| Crystal | System | Functional | Remark | Calculated ⟨EIB⟩ − EV of the lowest gap impurity band [eV] | Calculated bottom of the lowest-lying impurity band within the bandgap, relative to the VBM [eV] | Calculated top of the lowest impurity band in the gap above the valence band edge [eV] | Percent occupancy of the lowest impurity band in the forbidden gap [%] | Localization on Sn of the lowest impurity band in the gap [%] | Share on Sn's neighbours of the lowest impurity band in the gap [%] |
|---|---|---|---|---|---|---|---|---|---|
| MgZnO2 (Pmc21) with Sn on 6.25% of the Zn sites (1.3×10²¹ cm⁻³) | ordered alloy, periodic array of neutral dopants, at the undoped r2SCAN lattice, no spin-orbit coupling | TASK on r2SCAN geometries | not checked against measurements | 0.06 | 0.01 | 0.090 | 100 | 4 | 15 |